GaBNSb [Pmm2], at 6 GPa by RPBE (remark: doubtful) -> mean Fermi velocity 7.952 10⁵ m/s
B3 HfN by DFT (r2SCAN) (remark: doubtful) -> mean Fermi velocity 7.866 10⁵ m/s
B2 IrAl [Pm-3m, No. 221] by DFT (PBE) -> mean Fermi velocity 4.392 10⁵ m/s, shear modulus (Hill average) 93.40 GPa, Young's modulus (Hill average) 246.5 GPa, elastic constant C11 302.5 GPa, elastic constant C12 190.0 GPa, elastic constant C44 131.2 GPa
YPb3 [Pm-3m] by DFT (PBEsol) (remark: doubtful) -> mean Fermi velocity 6.124 10⁵ m/s
AgPtAu2 [P-6m2] by DFT (LDA) (remark: doubtful) -> mean Fermi velocity 9.385 10⁵ m/s
LiGa3 [Pm-3m], on the lattice of LiAl3 by PBEsol+D3(BJ) (remark: doubtful) -> mean Fermi velocity 13.17 10⁵ m/s
TiPt3 [Pm-3m], on the lattice of TiCo3 by DFT (r2SCAN) -> mean Fermi velocity 3.924 10⁵ m/s
awaruite (Ni3Fe) by LDA (VWN) (remark: doubtful) -> mean Fermi velocity 3.056 10⁵ m/s
cubic Mn3Ga [Fm-3m], +1% biaxial strain in the (001) plane, other dimensions held by DFT (PBE) (remark: not the ground state) -> mean Fermi velocity 1.502 10⁵ m/s, largest spin moment on one atom 1.370 μB, energy relative to the unstrained cell 2.154 meV/atom, mean in-plane stress, positive in tension 3.785 GPa [observed: unstrained Mn3Ga (D0_22, I4/mmm): ordered moment = 3.29 μB (for Mn, 2b site, total magnitude, tilted 21 deg from c-axis, neutron diffraction)]
Hg2PCl [P3m1, No. 156] by PBE+D3 (remark: doubtful) -> mean Fermi velocity 3.759 10⁵ m/s
L11 NiCu by WC -> mean Fermi velocity 3.286 10⁵ m/s
Cu2SnPd [P-6m2, No. 187], keeping the Cu2SnBi lattice by DFT (PBE) (remark: doubtful) -> mean Fermi velocity 6.236 10⁵ m/s